amorphous SiO2 with 4.1 OH per 100 Å² of surface, inhibitor layer of (dimethylamino)trimethylsilane (bound by SiMe3(NMe2) + H* → SiC3H9* + C2H7N), 1.45 nm² cell / HSE06-D3(BJ)//r2SCAN+rVV10 (remark: r2SCAN+rVV10 missed its lab check on layers' densities and losses; one patch of a glass that a learned potential made; the slab has a lower form) / saturation coverage, until sites run out or further molecules gain over 0.5 eV less than the first: 2.8 molecules per nm²
amorphous Al2O3 with 7.2 OH per 100 Å² of surface, inhibitor layer of (diethylamino)trimethylsilane (bound by SiMe3(NEt2) + H* → SiC3H9* + C4H11N), 1.11 nm² cell / HSE06-D3(BJ)//r2SCAN+rVV10 (remark: r2SCAN+rVV10 missed its lab check on layers' densities and losses; one patch of a glass that a learned potential made; the slab has a lower form; this layer may not form) / saturation coverage, until sites run out or further molecules gain over 0.5 eV less than the first: 2.7 molecules per nm²